Computed values

the (010) IrNi<sub>5</sub> surface (space group Cm) (6.4 Å thick film) was studied in PBEsol, where its theoretical band gap equals 0.00 eV.
BeIn<sub>2</sub>SiN<sub>4</sub> (space group I-42m) was studied in DD-RSH-CAM, where its theoretical band gap equals 2.86 eV.
Within HSE12, the (110) Ta<sub>4</sub>Ru<sub>5</sub>Zn surface (space group P4/mmm) (4.5 Å thick film) is found to have a theoretical band gap of 0.00 eV.
Within HSE06, the (100) BaMnIrAs<sub>2</sub> surface (space group I-4m2) (5.9 Å thick film) (remark: not the ground state) is found to have a theoretical band gap of 0.00 eV.
Within HISS, the (110) surface of Hf4NO (space group P21/c) (9.3 Å film) is found to have a theoretical band gap of 0.00 eV.
Within MS2, Zr<sub>3</sub>SnO<sub>8</sub> (space group I-42m) is found to have a theoretical band gap of 4.32 eV.
A (10-10) film of InBiO2 (about 9 Å thick (on the ordered crystal's own axes), with Sb for the outermost Bi) was studied in HSE06, where its theoretical band gap equals 0.00 eV.
Within PBE0, MgHg2STe2 (space group Cm) is found to have a theoretical band gap of 1.11 eV.
Within HSE06, the (110) Sr<sub>2</sub>Sn<sub>2</sub>Bi surface (space group Cmmm) (4.4 Å thick film) is found to have a theoretical band gap of 0.00 eV.
Within PBEsol, the (010) Ni<sub>5</sub>Si surface (space group Cmmm) (20.4 Å thick film) is found to have a theoretical band gap of 0.00 eV.
Ta<sub>2</sub>AuAl (space group P4/mmm) was studied in r2SCAN+rVV10, where its theoretical band gap equals 0.00 eV.
Within r2SCAN+SOC, the (110) surface of AuSnBi (space group F-43m) (9.7 Å film) is found to have a theoretical band gap of 0.00 eV.
Within r²SCAN, HfTiO (space group P2/m) is found to have a theoretical band gap of 0.00 eV.
Within vdW-DF3-opt2, RbLiBr2 (space group Immm) is found to have a theoretical band gap of 4.05 eV.
the (11-20) MgLaPd<sub>4</sub>In<sub>2</sub> surface (space group R-3m) (6.8 Å thick film) was studied in PBEsol, where its theoretical band gap equals 0.00 eV.
Within PBEsol+SOC, a (0001) film of Pt2Cu (about 13 Å thick, with Ni for the outermost Pt) is found to have a theoretical band gap of 0.00 eV.